| compound | symmetry | case | theory | remark | result |
|---|---|---|---|---|---|
| reaction Ir(acac)3* → Ir(acac)2* + acac* on Ir(111) precovered with 1.9 acac per nm² | - | 1.61 nm² cell, acac: acetylacetonate | RPBE//rev-vdW-DF2 | the barrier may be too high, as the path starts above the reactants' lowest state; DFT didn't follow the whole path; the reactant is unbound in this method, so this means little | reaction barrier measured from the adsorbed reactant 5.53 eV |
| β-silicon nitride | - | Os substituting for Si (Os(Si)), energetically preferred configuration in each charge state | HSE06 hybrid DFT | the supercell may bias an open shell's anisotropy; not checked against measurements | ΔE_f (q = -1, E_F = E_VBM) at a hydrostatic volume change ΔV/V_0 = -1.5% 180 meV; ΔE_f (q = -1, E_F = E_VBM) at a hydrostatic volume change ΔV/V_0 = +1.5% -182 meV; E_form(ε_biax = -2%) − E_form(ε_biax = 0), (001) plane, q = -1, E_F = E_V 316 meV; E_form(ε_biax = +2%) − E_form(ε_biax = 0), (001) plane, q = -1, E_F = E_V -391 meV; E_form(ε = -1%) − E_form(ε = 0), uniaxial σ ∥ [100], q = -1, E_F = E_V, lowest-energy orientation -33 meV; E_form(ε = +1%) − E_form(ε = 0), uniaxial σ ∥ [100], q = -1, E_F = E_V, lowest-energy orientation -198 meV |
| the reaction CH3CCH2* → CH3CCH* + H* on Ni/Si-terminated NiSi(111) | - | - | RPBE//rev-vdW-DF2 | not checked against measurements | Δ_rE for separately adsorbed species 0.10 eV |
| B-Ta2O5 | C2/c | Zn on Ta's site | r2SCAN meta-GGA | this charge state isn't settled | zinc Bader net charge at a total defect charge of +3 1.41 e |
| 5-layer stack of WS2 in AbA BcB CaC BcB CbC stacking | - | stacking notation starts at the bottom, capitals mark anions | optB86b-vdW | not checked against measurements | lattice constant set equal to that of the freestanding monolayer 3.168 Å; interlayer binding energy E_b per interface 25.18 meV Å⁻²; out-of-plane potential difference (top minus bottom, in vacuum) -57.6 mV; 2D polarization P_z (+z upward, normal to the layers) -0.510 pC/m |
| an O vacancy with Mg in place of Hf beside it near the interface of amorphous HfO2 on amorphous In2O3 | - | 0.0 Å into the amorphous HfO2 from interface 1 | HSE06 hybrid DFT | one site in one model; a lower structure may be missing; a hybrid's energy for a metal is a doubtful reference; not checked against measurements | passivation reaction energy (negative if exothermic) exchanging atoms with hcp Mg and hcp Hf (Fermi level at mid-gap of amorphous In2O3) 5.63 eV |
| bare Ru(0001) | - | reaction Ru(tmm)(CO)3 → Ru(tmm)(CO)2* + CO* (Ru(tmm)(CO)3 = tricarbonyl(trimethylenemethane)ruthenium) at a full inhibitor layer of N,N-dimethylaniline (bound by PhNMe2 → C8H10N* + ½ H2; 1.9 per nm²), less one molecule per cell,, 1.57 nm² cell | rev-vdW-DF2//r2SCAN+rVV10 | not checked against measurements | E_TS − E(separated reactants) -3.62 eV; shift of the transition-state energy by the inhibitor, inhibited less uninhibited surface, each at its best site -0.28 eV; energy change of reaction from isolated reactants to adsorbed products -3.82 eV |
| indium gallium oxide (amorphous, 3 In per 1 Ga) | - | In atom (with a share of the trapped electrons; neighbours O at 2.10, 2.12, 2.21, 2.30 and 2.40 Å; nearest metal In at 2.80 Å; 2.69 Å from the defect) at interstitial H (charge -1; as a hydroxyl; nearest metals In at 2.7 Å, In at 2.7 Å, In at 2.7 Å, In at 2.8 Å and In at 2.9 Å) | LAK on r2SCAN geometries | such values missed their lab check, which had only other elements; a learned potential made the glass; it may ionize in a larger cell; metals trap two of the electrons, and in HSE06 such forms are almost never as stable as charge +1; the sign means little, as η is near 1 | C_Q(¹¹⁵In) 241 MHz; quadrupole asymmetry parameter η 0.93 |
| CH3NHCHCH2 adsorbed on the Rh(111) surface | - | - | optB88-vdW//rev-vdW-DF2 | the same calculation in rev-vdW-DF2 missed its lab check | adsorption energy E_ads (negative = bound) -1.95 eV; formation energy referenced to gas-phase CH4, NH3 and H2 1.61 eV |
| low-density a-InGaZnO4 (ρ = 5.53 g/cm³) | - | In atom (bonded to 5 O at 2.10 to 2.28 Å), non-defective cell, melt-quench realization 5 | r2SCAN meta-GGA | such values missed their lab check, which had only other elements; a learned potential made the glass | C_Q(¹¹⁵In) -187 MHz; quadrupole asymmetry parameter η 0.75 |
| a free-standing (110) film of 10 cation layers cut from anatase (I41/amd) TiO2 | - | bare | HSE06 on r2SCAN+rVV10 geometries | not checked against measurements; these methods wrongly put other TiO2 phases below rutile | energy relative to bulk rutile (P42/mnm) 296.3 meV per cation; total energy of the uncleaved crystal relative to that of bulk rutile (space group P42/mnm) -91.7 meV per cation |
| bare bixbyite In2O3(111) surface | - | reaction In(OiPr)2* + iPrOH(g) → In(OiPr)3* + H* (on O) at a top In atom (originally bonded to 5 O), simulation cell with a 1.78 nm² cross-section parallel to the surface | rev-vdW-DF2//r2SCAN+rVV10 | not checked against measurements; a state may be metastable | ΔE_rxn for the ligand-uptake step -0.30 eV |
| O-deficient orthorhombic Pca2_1 Hf0.75Zr0.25O2 with uncompensated vacancies on 3.12% of the O sites | - | σ = 0, Hf24Zr8O62 SQS (one configuration), homogeneous P reversal through P4_2/nmc | r2SCAN meta-GGA | not checked against measurements | polarization reversal barrier 68.2 meV per formula unit; energy of the switched state relative to the initial state, with the dopant sites unchanged 1.2 meV per formula unit; c-axis spontaneous polarization, half the polarization change on switching 53.0 μC cm⁻² |
| bare α-Al2O3(0001) | - | ordered monolayer of the phosphonic acid C18H39O3P (R-PO(OH)2 → RPO3H* + H*, R = octadecyl, H* on a surface anion), 3.41 molecules per nm², 2 per cell | BEEF-vdW on rev-vdW-DF2 geometries | this kind of calculation missed its lab check; such changes were mostly too negative; protons moved, so the layer isn't quite the equation's product; includes a rearrangement of the surface | coating-induced work function change Δφ from the vacuum level shift under flat-band conditions 0.04 eV |
| amorphous Hf2Si2O5N2 | - | reaction Si-O + H2O → Si-OH + H-O of one molecule with one Si-O bond, at the bond with the lowest transition state found | r2SCAN+rVV10 | barely checked against measurements; a learned potential made the glass; probably about 0.2 eV too low, to judge by coupled cluster on molecules; the search is unsure in glasses with a metal; the attacked bond doesn't fully break; includes the molecule's move from another atom, where it may react more easily | E_TS − E(lowest state of the molecule beside the bond) 0.68 eV |
| 4H-silicon carbide | - | Co in an interstitial position (Co(i)), spin magnetic moments of 2 and 1 μB in charge states +1 and 0, respectively, metastable in charge state +1 | HSE06 + one-dimensional multiphonon theory | one charge is never the lowest (negative U); from an extrapolated curve; other routes probably dominate; such values missed their lab check badly, and real capture can be far faster | σ_n (direct multiphonon, 300 K, q = +1) 5.6e-21 cm²; σ_n (direct multiphonon, 150 K, q = +1) 2.4e-21 cm²; σ_n (direct multiphonon, 450 K, q = +1) 1.8e-20 cm²; C_n (300 K, direct multiphonon capture, defect charge q = +1 before capture) 1.1e-13 cm³/s; activation energy of the electron capture cross-section near 300 K, charge state +1 0.06 eV; direct multiphonon hole capture cross-section at 300 K, charge state 0 2.8e-19 cm² |
| silicon-I | - | vanadium at a substitutional site, energetically preferred configuration in each charge state | DD-r2SCAN | - | V_rel (q = -1, E_F = VBM) 6.4 Å³; relaxation volume ΔV_rel of the -1 charge state, Fermi energy at the conduction band edge 9.1 Å³; linear strain dependence of the formation energy under in-plane biaxial tension on (001), defect charge -1, Fermi level pinned at the valence band edge -50 meV/%; first derivative of the defect formation energy with respect to tensile strain, [110] uniaxial stress, q = -1, Fermi level pinned at the top of the valence band -23 meV/% |
| Si-H cleavage by H2O(l) in Si(SiH3)(OH)2-H (cluster model for Si) | - | 3 additional explicit water molecules, pure water, associative mechanism | ωB97M-V/SMD//B3LYP-D4 | this method missed its lab check; the change with temperature is unreliable | largest free energy barrier at 80 °C measured from the reactants or any preceding minimum 106.4 kJ/mol; log10(k_Eyring/s⁻¹) per bond at 80 °C in pure water -2.9; largest free energy barrier at 160 °C measured from the reactants or any preceding minimum 120.5 kJ/mol; log10(k_Eyring/s⁻¹) per bond at 160 °C in pure water -1.6 |
| bilayer of α-In2Se3-type Ga2S3 (fourfold side up) on α-In2Se3-type Ga2S3 (fourfold side down) sliding from AbBcA BaCcB to AbBcA CbAaC stacking | - | stacking notation starts at the bottom, capitals mark anions | r2SCAN+rVV10 | not checked against measurements | monolayer C12^2D 47.9 N/m |
| gaseous MnCl | - | name: manganese monochloride | ωB97M-V//ωB97X-D3(BJ) | - | ground-state 2S + 1 value 7 |
| aqueous cleavage of the Si-O bond of Si(OH)3-OAs(OH)2 (a cluster model of arsenic-doped oxide) by water | - | 3 additional explicit water molecules, pure water, associative mechanism | LC-ωPBE-D3(BJ)/SMD//B3LYP-D4 | this method missed its lab check | largest free energy barrier at 25 °C measured from the reactants or any preceding minimum 75.7 kJ/mol; log10(k_Eyring/s⁻¹) per bond at 25 °C in pure water -0.5 |
| phi-AgIn2 | I4/mcm | - | r2SCAN+SOC | not checked against measurements | combined area of the spin-up and spin-down Fermi surfaces 31.6 Å⁻²; Fermi velocity averaged over the Fermi surface 13.0 ×10⁵ m/s; Fermi-level DOS per atom 0.373 states/(eV atom) |
| the reaction Si(CH3)2(N(C(CH3)(NCH3))(CH3))* → Me-amd* + Si(CH3)2* on Ni(111) | - | Me-amd: N,N'-dimethylacetamidinate | harmonic transition-state theory on rev-vdW-DF2 | this method missed its lab check on barriers | lg(k_fwd/s⁻¹) at 200 °C 10.3; lg(k_fwd/s⁻¹) at 300 °C 10.9; lg(k_fwd/s⁻¹) at 400 °C 11.2; log₁₀(k_−1/s⁻¹), reverse step, per site with θ = 1 for each reacting adsorbate, T = 300 °C 9.1 |
| Si–Ge bond cleavage in Si(SiH3)2(OH)-GeH3 (a cluster model of SiGe) by OH⁻ in aqueous solution | - | 3 additional explicit water molecules, 1 M etchant, direct pathway without adduct formation | ωB97M-V/SMD//B3LYP-D4 | this method missed its lab check; ωB97M-V's barriers for Ge and SiGe are far above those from measured etch rates | gas-phase electronic component of the free-energy barrier at 25 °C 48.9 kJ/mol; continuum solvation contribution to ΔG‡ at 25 °C 6.1 kJ/mol; zero-point component ΔE_ZPE of the Gibbs activation energy at 25 °C -4.5 kJ/mol; finite-temperature enthalpy correction to the Gibbs free energy barrier (without ZPVE) at 25 °C -3.5 kJ/mol; -TΔS term in the Gibbs free energy barrier at 25 °C 9.4 kJ/mol |
| Si–Si bond breaking by HCl attack on Si(OH)3-SiH3 in water (cluster model for Si) | - | associative route in 1 M pre-associated etchant with 3 extra explicit solvent waters, an alternative to the lowest-lying route located | LC-ωPBE-D3(BJ)/SMD//B3LYP-D4 | this method missed its lab check | largest free energy barrier at 25 °C measured from the reactants or any preceding minimum 135.7 kJ/mol |
| ring fragment cyclo[CH(SiI2)CHCHCHCH] bound to the Si-terminated (111) surface of C54-type TiSi2 | - | - | rev-vdW-DF2 | - | net QTAIM charge on the adsorbate -0.40 e; adsorption-induced work function change at a coverage of one adsorbate per 1.36 nm² 0.04 eV; wavenumber of the stiffest harmonic adsorbate mode 3139 1/cm |
| In-Ga-Zn oxide (amorphous, 1:2:1 metal atomic ratio) | - | O atom (of a hydroxyl; neighbours Zn at 2.03 Å (which has 4 O), In at 2.14 Å (6 O), In at 2.44 Å (6 O); H at 0.973 Å; 0.97 Å from the defect) at interstitial H (charge +1; as a hydroxyl; nearest metals Zn at 2.4 Å, In at 2.6 Å, In at 2.6 Å, Ga at 2.9 Å and Ga at 3.0 Å), 1 eV broadening, energies calibrated against the measured ZnO peak | LAK with a full core hole on r2SCAN geometries | not checked against measurements; a learned potential made the glass | absolute height of the 1st of 2 peaks in the oxygen K-edge absorption spectrum 1.23 Mb; O K-edge XAS peak cross-section (peak 2 of 2) 0.64 Mb |
| AlB2-type ScB2 | P6/mmm | - | RPBE + Boltzmann transport with electron-phonon scattering | the same calculation in r2SCAN missed its lab check | phonon-limited electrical resistivity along a at 295 K 8.12 uOhm cm; ρ_ph along the c axis at 295 K 9.14 uOhm cm; phonon-limited electrical resistivity at 295 K from the direction-averaged conductivity 8.43 uOhm cm; carrier mean free path of the electrons at 295 K, as the ρλ product over the electron-phonon resistivity 12.1 nm |
| elementary step *AlH2(N(CH3)3) → *AlH2 + *N(CH3)3 on the (110) surface of tungsten | - | - | rev-vdW-DF2 | this method missed its lab check | reaction barrier measured from the adsorbed reactant 1.14 eV |
| H-terminated Si(001)-(2×1) | - | reaction Ge2H6(g) + H* → GeH3* + GeH4(g) (exchange with a surface group; the molecule's Ge atom gives one of its own H atoms to the leaving group, and takes the surface's) at a surface Ge atom next to Si, cell cross-section 2.36 nm² parallel to the surface | RPBE//r2SCAN+rVV10 | not checked against measurements | E_a from the adsorbed state 1.20 eV; saddle-point energy relative to the separated reactants 1.58 eV; activation energy of the reverse reaction starting from the adsorbed products 1.49 eV; overall reaction barrier, maximum energy rise from any state to a subsequent state, including product desorption 1.58 eV |
| SnH2Cl⁻ formation by gas-phase elimination of atomic H from SnH3Cl⁻ | - | - | ωB97M-V//ωB97X-D3(BJ) | not checked against measurements | dissociation energy D_0 1.15 eV |
| gas-phase reaction V(SiMe3)Cl3 → VCl3 + SiMe3 | - | - | ωB97M(2)//PBE0-D3(BJ) | not checked against measurements | bond dissociation enthalpy (BDE) at 298 K 184.1 kJ/mol |